Sn2Cu3Au3 in Amm2, -3% uniaxial strain along [010] / r²SCAN / lattice parameter a 4.314 Å / b-axis lattice constant 5.979 Å / lattice parameter c 10.51 Å / theoretical density 12.48 g/cm³ / average nearest-neighbor distance ⟨d_NN⟩ 2.664 Å / distance from tin to the closest atom in its first coordination shell 2.747 Å
ordered Zr0.25Ti0.75O2 in C222, +1.6% biaxial strain in the (010) plane / GGA-PBE (remark: doubtful) / orientationally averaged effective hole mass (harmonic average) 2.361 m_0